1. BaCrSe3 (space group P21/c): r²SCAN+rVV10 (remark: the magnetic order is undecided) largest atom-resolved magnetic moment 2.89 μB, μ_0M 0.25 T, magnetic energy difference ΔE = E_other − E_FM (lowest-energy other order) 0.0 meV per magnetic atom
2. TlCr(SO4)2 (space group P-3): r2SCAN meta-GGA average volume per atom 14 A^3/atom
3. Mn2Zn4As2Te3 (space group I-4m2): r²SCAN+rVV10 crystallographic density D_x 5.62 g/cm^3, signed distance to the hull of all other phases (positive above) 27 meV/atom, cohesive energy of the solid 2.91 eV per atom
4. FeBeB (space group Pnma), no spin: r2SCAN meta-GGA crystallographic density D_x 5.68 g/cm^3, cohesive energy of the solid 5.07 eV per atom, total DOS at the Fermi energy 0.63 per eV per atom
5. CsRhPd4As3 (space group Cmcm): r2SCAN meta-GGA net magnetic moment μ 0.0 μ_B/atom
6. Mg2ScRuO6 (space group R3): r2SCAN meta-GGA largest atom-resolved magnetic moment 1.58 μB, μ_0M 0.00 T, magnetic energy difference ΔE = E_other − E_FM (lowest-energy other order) -20 meV per magnetic atom
7. FrBaCrF5 (space group I4/mmm): r²SCAN+U+rVV10 crystallographic density D_x 5.73 g/cm^3, signed distance to the hull of all other phases (positive above) 103 meV/atom
8. SiAsH (space group R-3): LAK theoretical smallest vertical gap minus band gap with the Lebeda–Aschebrock–Kümmel (LAK) functional 0.31 eV
9. Ca6Sb3As (space group R-3c): r²SCAN+rVV10 ΔH_f -1.2 eV per atom
10. CeAg2Al5 (space group Immm): r2SCAN meta-GGA theoretical band gap 0.0 eV
11. CaMgZnBi2 (space group P3m1): r2SCAN meta-GGA ΔH_f -0.5 eV per atom
12. ThPtAsN (space group P4/nmm): r2SCAN meta-GGA average volume per atom 18 A^3/atom